DFT results

[r²SCAN+rVV10] Hf2PtS5 in No. 1: heat of formation = -1.45 eV/atom
[r²SCAN+rVV10] KSbN2 in No. 122: heat of formation = 0.03 eV/atom